optB86b-vdW run on RuLa₃ (Pnma), Os on the Ru site, 1 out of 8 finished: average DOS within approximately ±0.4 eV of the Fermi level = 1.176 states/eV per atom
MS1 run on YPd2Si (P63/mmc), neutral Pd interstitial, 32-atom cell finished: average DOS within approximately ±0.4 eV of the Fermi level = 0.474 states/eV per atom